{"compound": "La2Pd4AgGe3", "space_group": "P-4m2", "method": "DFT (r2SCAN)", "resistivity times mean free path along worst axis [×10⁻¹⁶ Ω m²]": 19.8}
{"compound": "tetragonal MgPd9Bi2", "space_group": "P4/mmm", "method": "DFT (r2SCAN)", "resistivity times mean free path along worst axis [×10⁻¹⁶ Ω m²]": 46.2}
{"compound": "orthorhombic IrAg2Zn8", "space_group": "Immm", "method": "DFT (r2SCAN)", "resistivity times mean free path along worst axis [×10⁻¹⁶ Ω m²]": 20.8}
{"compound": "orthorhombic Zr5Sn2Si2", "space_group": "Cmce", "method": "DFT (r2SCAN)", "resistivity times mean free path along worst axis [×10⁻¹⁶ Ω m²]": 41.2}
{"compound": "Bi2AsSe", "space_group": "P2/c", "method": "r2SCAN+rVV10", "resistivity times mean free path along worst axis [×10⁻¹⁶ Ω m²]": 18.8}
{"compound": "orthorhombic Ti2Nb2VB6", "space_group": "Cmmm", "method": "DFT (r2SCAN)", "resistivity times mean free path along worst axis [×10⁻¹⁶ Ω m²]": 35.9}
{"compound": "tetragonal PrScSi", "space_group": "I4/mmm", "method": "DFT (r2SCAN)", "resistivity times mean free path along worst axis [×10⁻¹⁶ Ω m²]": 65.7, "spin polarisation of current [%]": 57}
{"compound": "tetragonal ZrTaIr6", "space_group": "P4/mmm", "method": "DFT (r2SCAN)", "resistivity times mean free path along worst axis [×10⁻¹⁶ Ω m²]": 11.9}